Calculated properties

| crystal | space group | method | volume [Å³/atom] |
|---|---|---|---|
| Li2AuH5 | I4mm | r2SCAN meta-GGA | 9.5 |
| VCu2AuSe4 | P-42m | PET-OMAD-S (machine-learned potential) | 22.7 |
| TiTlLiF6 | P312 | PET-OMat-S (machine-learned potential) | 16.6 |
| GaZn2CaSi | I4mm | r2SCAN meta-GGA | 18.2 |